First-principles data

formula & space group & case & theory & remark & result \\
\hline
intermediate in the aqueous cleavage of the Ga-P bond of Ga(OH)2(H2O)-PH2 (a cluster model of GaP) by water (helped by NH3) & - & 3 further explicit waters, etchant at 1 mol/L, hydrolysis; at this point: with the bond whole and no new group other than water on the metal & B3LYP-D4/C-PCM & - & Ga-P distance (bond to the leaving group) 2.754 Å \\
intermediate of the gas-phase reaction RuO4 + Si(NH2)3 → RuO3 + Si(O)(NH2)3 & - & doublet, with both the old and the new bonds; second reactant: a molecular model of a K centre, which is a threefold Si with an unpaired electron; surface modeled: silicon nitride & r2SCAN-D4//ωB97X-D3(BJ) & not checked against measurements & enthalpy at 298 K relative to the separated reactants -339.5 kJ/mol \\
polar orthorhombic (Pca21) HfO2 with Ce on 12.5% of the cation sites, with the dopants clustered on neighbouring sites & - & stress-free, Hf28Ce4O64 cell, lowest unconstrained path found for polarization reversal in 32 formula units & DFT-LDA & not checked against measurements; its saddle is one of uniform reversal & switching barrier 45.0 meV per formula unit \\
gas-phase reaction WF6(thf) → WF6 + THF & - & thf: tetrahydrofuran & r2SCAN-D4//PBE0-D3(BJ) & this method missed its lab check & bond dissociation enthalpy at 298 K 21.2 kJ/mol \\
zinc-blende AsGa & F-43m & Ir_i, net spin 1 μB at charge +2 and 2 μB at charge +1 & HISS & the spin is unsure; this method missed its lab check & transition level above valence band (+2/+1) 0.16 eV; transition level below conduction band (+2/+1) 1.56 eV \\
formation of [VOCl(H2O)4]⁺ from [VO(H2O)5]²⁺ and Cl⁻ in water with loss of H2O & - & - & LC-ωPBE-D3(BJ)/SMD//B3LYP-D4 with no outer waters & the same calculation in ωB97M-V/SMD missed its lab check; the method's mean absolute error on like measurements is 8.8 log units & log10 of the binding constant at 25 °C 10.3 \\
isolated Sb⁰–W⁰ atom pair & - & lowest electronic state found, head-on collision, by centre-of-mass energy & scalar-relativistic r2SCAN & not checked against measurements; lacks spin-orbit coupling, which matters here & distance of closest approach (at 1 eV) 1.997 Å; distance of closest approach (at 3 eV) 1.920 Å; distance of closest approach (at 10 eV) 1.760 Å; distance of closest approach (at 30 eV) 1.542 Å; distance of closest approach (at 100 eV) 1.253 Å \\
hydroxyl-covered β-Ga2O3(010) slab with 5.8 terminal and 5.8 bridging OH per nm² of surface & - & surface Ga atom (bonded to 4 O; 3.4 Å below the surface's top heavy atom; one of 4 alike) & r2SCAN on r2SCAN+rVV10 geometries & - & Bader charge of Ga (ground state) 1.91 e; Bader charge of Ga (with the core hole, counting its charge) 2.32 e \\
amorphous In-Ga-Zn-O (In:Ga:Zn = 3:1:2) & - & mean spectrum of 8 random O atoms, defect-free, quenched sample 4, 1 eV broadening, energy scale calibrated to ZnO's measured peak & r2SCAN with half a core hole & such values missed their lab check; a learned potential made the glass & onset of the O K-edge absorption (where the cross-section reaches 0.25 Mb) 531.30 eV; centroid of the O K-edge absorption (over 528 to 548 eV) 538.68 eV; peak energy of the O K-edge absorption (1st of 2 peaks) 534.8 eV; peak energy of the O K-edge absorption (2nd of 2 peaks) 537.4 eV \\
amorphous carbon-doped silicon oxide (SiCOH) with a methyl/Si molar ratio of unity (represented by Si22C22O33H66) & - & one NH3 molecule, at one cell's bottleneck, centred 1.51 Å from the nearest atom of the undisturbed glass, closest contact H to H 2.10 Å & r2SCAN+rVV10 & not checked against measurements; the glass is a bond-switching model; one of the path's saddles is unconfirmed, so the barrier may be too low & barrier to permeation (highest point of the easiest path through the glass, relative to the free gas) -0.03 eV; barrier to diffusion (highest point of the easiest path through the glass, relative to the lowest site) 0.34 eV; zero-point correction to the barrier to permeation 0.05 eV \\
bare NiAl(110) & - & Ti atom (bonded to 4 F, and to Ni of the surface) of intact adsorbed TiF4, coverage 1.08 per nm² & RPBE ΔSCF on r2SCAN+rVV10 geometries & its lab check passed, but had no case like this; its calibration, in a metal, may not carry over; less sure for a transition metal in a compound & core-level Ti 2p3/2 binding energy (from the Fermi level, calibrated to one measured line) 455.67 eV \\
aqueous [Ge(C6H4O2)(OH)4]²⁻ ion & - & octahedral, singlet, ligand bound by 2 phenolic O; ligand, in any protonation state: catecholate & ωB97M-V/SMD//B3LYP-D4 with 12 explicit outer waters & - & total intrinsic atomic orbital charge on the outer waters -0.61 e \\
CHCHCCCHCH(ads) → CHCHCCCH(ads) + CH(ads) on IrSi(011) with Si termination, axes b < a < c & - & - & rev-vdW-DF2 & this method missed its lab check & activation barrier from the adsorbed reactant 1.92 eV \\
AlAs & F-43m & Zn on Al's site at the antiphase boundary on (110), after sliding sideways from the ideal structure, charge -1 & HSE06 on r2SCAN geometries & not checked against measurements; the reference site may not be converged & segregation energy (on the site nearest the fault plane, negative if bound) 0.114 eV; segregation energy (on the lowest site near the fault, negative if bound) -0.064 eV \\
clean Si(001)-2×1 & - & reaction SiH4(g) → SiH3* + H* (dissociative adsorption) at facing atoms of two dimer rows (bare Si and bare Si), 2.36 nm² cell & r2SCAN+rVV10 & - & zero-point correction to the activation barrier (from the adsorbed state) -0.01 eV; zero-point correction to the transition-state energy (relative to the separated reactants) 0.03 eV; zero-point correction to the adsorption energy before reaction 0.04 eV \\
polar orthorhombic (Pca21) HfO2 with Al on 12.5% of the cation sites and F on 6.25% of the anion sites & - & stress-free, one quasi-random Hf28Al4O60F4 cell, uniform polarization reversal through the tetragonal structure & HSE06 on r2SCAN+rVV10 geometries & a more distorted form of the stress-free polar phase is lower; the tetragonal structure is distorted & calculated band gap (at the transition state) 6.08 eV \\
gaseous BiOCl⁻ & - & doublet, anion of: chlorooxobismuth & ωB97X-D3(BJ) & - & Bi-O distance 1.929 Å; Bi-Cl distance 2.598 Å; Cl-Bi-O angle 104 degrees \\
pristine Cu2O(111) & - & ordered monolayer of the carboxylic acid C13H23F3O2 (R-COOH → RCOO* + H*, R = 12,12,12-trifluorododecyl, H* on a surface anion) & BEEF-vdW on rev-vdW-DF2 geometries & this kind of calculation missed its lab check; a non-stoichiometric surface may be more stable; at one density or more, protons moved, so the layer isn't quite the equation's product; at one density or more, includes a rearrangement of the surface & packing density with the lowest energy per molecule (out of 2.15 and 3.23) 3.23 molecules/nm² \\
CH2CNC(ads) → CH2C(ads) + CN(ads) on mixed-terminated (Co/Si) CoSi(100) & - & - & RPBE//rev-vdW-DF2 & - & activation barrier from the adsorbed reactant 0.99 eV \\
amorphous InGaZnO4 with 6.9 OH per nm² & - & reaction O-[C3H9Si]* + HfCl4 → O-HfCl3* + [C3H9Si]Cl at a full inhibitor layer of (dimethylamino)trimethylsilane (bound by SiMe3(NMe2) + H* → SiC3H9* + C2H7N; 3.4 per nm²), less one molecule per cell,, 1.16 nm² cell, gas at 10 Pa & transition-state theory on optB88-vdW//r2SCAN+rVV10 & not checked against measurements; one patch of a glass that a learned potential made; the slab has a lower form; with estimated vibrations & log10 of the rate constant of the reaction from the adsorbed state in s⁻¹ (250 °C) 0.5 \\
a-Al2O3 with an OH site density of 7.2 sites/nm² & - & reaction O-H* + AlMe3 → O-AlMe2* + CH4 (AlMe3 = trimethylaluminium) at a full inhibitor layer of acetic acid (bound by AcOH + OH* → C2H3O2* + H2O; 5.4 per nm²), 1.11 nm² cell, gas at 10 Pa & transition-state theory on HSE06-D3(BJ)//r2SCAN+rVV10 & not checked against measurements; from a constrained structure, not a true saddle; one patch of a glass that a learned potential made; the reference layer relaxed to a lower form; the slab has a lower form; with estimated vibrations & log10 of the net rate per site in s⁻¹, ignoring competing reactions (150 °C) -3.6; log10 of the net rate per site in s⁻¹, ignoring competing reactions (250 °C) -2.8; log10 of the net rate per site in s⁻¹, ignoring competing reactions (350 °C) -2.6 \\
H2O/Ru(10-15) & - & - & RPBE//rev-vdW-DF2 & the same calculation in rev-vdW-DF2 missed its lab check & adsorption energy (negative if bound) -0.41 eV \\
the aqueous cleavage of the Si-O bond of Si(CH3)3-OH (a cluster model of a low-k organosilicate) by F⁻ & - & 3 further explicit waters, etchant at 1 mol/L, associative path & DLPNO-CCSD(T)/CBS//B3LYP-D4 plus ωB97M-V/SMD solvation & this method missed its lab check & Gibbs energy of the reactant complex relative to the separated reactants (25 °C) 29.1 kJ/mol; Gibbs energy of the first transition state relative to the separated reactants (Si-F forms, 25 °C) 89.5 kJ/mol; Gibbs energy of the intermediate relative to the separated reactants (adduct, 25 °C) 70.4 kJ/mol; Gibbs energy of the second transition state relative to the separated reactants (Si-O breaks, 25 °C) 101.3 kJ/mol; Gibbs energy of the product complex relative to the separated reactants (25 °C) 74.5 kJ/mol \\
amorphous Ga-Zn oxide (Ga:Zn = 1:5) & - & O atom (bonded to 1 Ga and 2 Zn; 2.86 Å from the defect) at an O vacancy holding one H (charge +1; as H on metal; the missing O was bonded to 1 Ga and 2 Zn; nearest metals Ga at 1.9 Å, Zn at 2.0 Å, Zn at 2.6 Å, Zn at 2.8 Å and Zn at 2.9 Å) & r2SCAN meta-GGA & not checked against measurements; a learned potential made the glass; includes a lasting rearrangement of the glass; without the cell's charged background, about 0.2 eV higher per unit of positive charge; with the core hole its sign may differ & initial-state O 1s binding-energy shift (relative to its element's mean in the defect-free film) -0.24 eV; initial-state O 1s binding-energy shift (relative to the same atom without the defect) 0.14 eV \\
GePdY & Imm2 & r2SCAN structure, axes a < c < b & PBEsol + Boltzmann transport with a constant mean free path & the same calculation in r2SCAN missed its lab check; so anisotropic that a polycrystal's value can lie far from the mean & ordinary weak-field Hall coefficient at 295 K (negative if electron-like) (field along a) 0.871 ×10⁻¹⁰ m³/C; ordinary weak-field Hall coefficient at 295 K (negative if electron-like) (field along b) 6.77 ×10⁻¹⁰ m³/C; ordinary weak-field Hall coefficient at 295 K (negative if electron-like) (field along c) 6.31 ×10⁻¹⁰ m³/C; ordinary weak-field Hall coefficient at 295 K (negative if electron-like) (averaged over directions) 4.65 ×10⁻¹⁰ m³/C \\
polar orthorhombic (Pca21) ZrO2 with Ti on 6.25% of the cation sites & - & (111) film at -3% biaxial strain, one quasi-random Zr30Ti2O64 cell & r2SCAN+rVV10 & not checked against measurements & mean static permittivity (at fixed strain) 25.1; static permittivity normal to the film (at fixed strain) 27.2; mean optical permittivity 5.20; static permittivity along the long axis a (at fixed strain) 21.2; static permittivity along b (at fixed strain) 25.7; static permittivity along the polar axis c (at fixed strain) 28.4 \\
a free-standing (100) film of 6 cation layers cut from monoclinic (P21/c) ZrO2 & - & with 3 H2O taken up on each face per 28 Å² cell & r2SCAN+rVV10 & not checked against measurements & effective coordination number in cation layer 1 (counted from the surface, mean of both faces) 6.7; effective coordination number in cation layer 2 (counted from the surface, mean of both faces) 6.8; effective coordination number in cation layer 3 (counted from the surface, mean of both faces) 6.7 \\
clean Si(001)-(2×1) with a single substitutional Sn in the top layer, at the nearest equivalent site not directly bonded to the reaction site & - & reaction BH3(g) → BH2* + H* (dissociative adsorption) at the two atoms of one dimer (bare Si and bare Si), 2.36 nm² cell & r2SCAN+rVV10 & this method missed its lab check on barriers & activation barrier (from the adsorbed state) 0.09 eV; transition-state energy (relative to the separated reactants) -2.07 eV; reverse barrier 0.02 eV \\
wurtzite-type AlN with indium substituted on 16.7% of the cation sites & - & (0001) film at -1% biaxial strain, one quasi-random Al40In8N48 cell & r2SCAN+rVV10 & - & mean Bader charge of Al 2.50 e; mean Bader charge of In 1.55 e; mean Bader charge of N -2.34 e \\
Cu(100) slab with a single Si-for-Cu substitution at 3.6 Å depth & - & - & rev-vdW-DF2 & - & height of Si above the clean surface's top atoms -3.54 Å; displacement of Si from the lattice site 0.02 Å; distance from Si to the nearest Cu 2.54 Å; Bader charge of Si 0.14 e; largest displacement of a host atom 0.08 Å \\
C6H6/Mo(111) & - & - & detailed balance with unit sticking on rev-vdW-DF2 & this method missed its lab check on binding energies & log10 of the desorption rate constant in s⁻¹ (200 °C) -4.7; log10 of the desorption rate constant in s⁻¹ (300 °C) -1.0; log10 of the desorption rate constant in s⁻¹ (400 °C) 1.5 \\
the gas-phase reaction Nb(NtBu)F3 → Nb(NtBu)F2 + F & - & - & ωB97M(2)//PBE0-D3(BJ) & not checked against measurements & bond dissociation enthalpy at 298 K 596.9 kJ/mol \\